DFT results

CN/F/P-terminated 3C-SiC(111) (C face, θ = 1/3 each, ε = −1.8%) by DFT (PBEsol) (remark: counted from the hydrogen-terminated face) → surface stress change -4.13 N/m